Q: What does PBEsol give for Mg2GeSiO6 in Cc?
A: The static relative permittivity is 8.2.

Task: estimate the BLYP result for PdNiK4S4 in C2/m ((001) biaxial strain, ε_∥ = -3.6%, ε_⊥ = 0).
Answer: calculated min. direct gap 1.096 eV